Compound, Symmetry, Case, Functional, N(E) within ~0.2 eV of EF [states/eV per atom], Energy relative to the unstrained structure [meV atom⁻¹], ⟨σ∥⟩ (tension positive) [GPa]
ZrTiVN3, P3m1, +1.6% biaxial strain in the (0001) plane, PBEsol, 0.530, 7.264, 7.226